cubic Sc2O3 [Ia-3], Sn migration by the vacancy mechanism, path: the lowest for long-range travel, on Sc's site, paired with a vacancy of Sc, charge -2 by DFT-PBEsol (remark: a rival form or path lies close; not checked against measurements) → volume of migration, defined as +∂Em/∂p 1.7 Å³, lowest slope of migration energy vs. tensile biaxial strain in the (001) plane among hop orientations -190 meV/%, maximum ∂Em/∂ε_biax over orientations, (001) plane, tensile strain positive 101 meV/%, min. dE_m/dε over orientations (uniaxial stress ∥ [110], tensile ε > 0) -155 meV/%, largest (most positive) strain coefficient of the migration energy among orientations, under uniaxial tension along [110] 63 meV/%